DFT results

1. extra H atom at an interstitial site near the amorphous SiO2/amorphous InGaZnO4 interface, host a-InGaZnO4, depth from interface 2: 6.0 Å, bonded neighbors: 1 O at q = +1, 1 In and 1 Zn at q = -1: r2SCAN (remark: one site in one model; shallow levels aren't counted) stable charge state across the a-InGaZnO4 band gap 1 e